DFT results

Within PBEsol, BeCd$_{6}$SeTe$_{6}$ (R3m, no. 160) is found to have a hole conductivity effective mass (directional harmonic mean) of 0.202 m₀.
CaMg$_{3}$AsSe$_{2}$Cl (Immm, no. 71) was studied in WC, where its hole conductivity effective mass (directional harmonic mean) equals 0.557 m₀.
InAl$_{2}$NP$_{2}$ (Imm2, no. 44) was studied in EV93 (remark: doubtful), where its hole conductivity effective mass (directional harmonic mean) equals 0.350 m₀.
BaWS$_{4}$ (I4$_{1}$/amd, no. 141) was studied in PBEsol, where its hole conductivity effective mass (directional harmonic mean) equals 2.202 m₀, its elastic modulus C$_{11}$ equals 47.93 GPa, its elastic modulus C$_{12}$ equals 7.82 GPa, its elastic modulus C$_{13}$ equals 14.75 GPa and its elastic modulus C$_{33}$ equals 83.29 GPa.
SeP2O6F2 (P-3) was studied in SCAN+rVV10, where its hole conductivity effective mass (directional harmonic mean) equals 3.767 m₀.
Rb3SeO4F (P-43m) was studied in r2SCAN (remark: doubtful), where its hole conductivity effective mass (directional harmonic mean) equals 3.734 m₀.
yttrium niobate (Cmcm, no. 63) was studied in WC (remark: doubtful), where its hole conductivity effective mass (directional harmonic mean) equals 2.209 m₀.
Cd$_{2}$Si$_{3}$GeO$_{10}$ (P$\bar{1}$, no. 2) was studied in PBEsol+D3 (remark: doubtful), where its hole conductivity effective mass (directional harmonic mean) equals 2.808 m₀.
Within PBEsol, Rb$_{2}$SrMgBi$_{2}$ (P$\bar{4}$m2, no. 115) (remark: doubtful) is found to have a hole conductivity effective mass (directional harmonic mean) of 2.069 m₀.
CsMgRhCl6 (P312) was studied in r2SCAN (remark: doubtful), where its hole conductivity effective mass (directional harmonic mean) equals 5.088 m₀.
Within MVS, YAgSe$_{2}$ (C2/m, no. 12) is found to have a hole conductivity effective mass (directional harmonic mean) of 0.451 m₀.
Within r2SCAN, Cs$_{3}$TeO$_{4}$F (P$\bar{4}$3m, no. 215) (remark: doubtful) is found to have a hole conductivity effective mass (directional harmonic mean) of 2.739 m₀.